compound	system	theory	remark	segregation energy from the film's middle (negative if favorable) [eV per Dy]
M-phase (P21/c) ZrO2 (-111) film with 6 layers of metal ions and vacuum on both sides	bare, doped with 2 Dy for Zr and 1 O vacancy per 44 Å² cell, dopants in the second cation layer	r2SCAN+rVV10	this method missed its lab check; includes a move of the O vacancy to the surface	-0.550